{"formula": "Y2PtTl", "sg": "P21/m", "xc": "r²SCAN", "density [g/cm³]": 9.64, "energy above competing phases [meV/atom]": 21, "cohesive energy [eV/atom]": 4.91, "states at Fermi level [per eV per atom]": 0.48}
{"formula": "CaBiBr2", "sg": "P-3m1", "xc": "r2SCAN+rVV10", "density [g/cm³]": 4.99, "energy above competing phases [meV/atom]": 19, "cohesive energy [eV/atom]": 3.63}
{"formula": "CePdSn", "sg": "Pnma", "xc": "r²SCAN", "density [g/cm³]": 8.51, "energy above competing phases [meV/atom]": -97, "cohesive energy [eV/atom]": 4.71, "states at Fermi level [per eV per atom]": 0.84}
{"formula": "K2SeAt6", "sg": "P4/mnc", "xc": "r2SCAN+rVV10", "density [g/cm³]": 6.31, "energy above competing phases [meV/atom]": 58}
{"formula": "ZrCo2B2", "sg": "I4/mmm", "xc": "r²SCAN", "density [g/cm³]": 7.50, "cohesive energy [eV/atom]": 6.12, "states at Fermi level [per eV per atom]": 0.338}
{"formula": "MoO2(SeO3)", "sg": "P21/c", "xc": "r2SCAN+U", "density [g/cm³]": 4.08}
{"formula": "La2MoO6", "sg": "P-3", "xc": "r²SCAN", "density [g/cm³]": 6.86, "energy above competing phases [meV/atom]": 97, "cohesive energy [eV/atom]": 6.48}
{"formula": "inverse Heusler Fe2NiGa", "xc": "r²SCAN", "density [g/cm³]": 8.52, "energy above competing phases [meV/atom]": 26, "cohesive energy [eV/atom]": 4.39, "states at Fermi level [per eV per atom]": 0.41}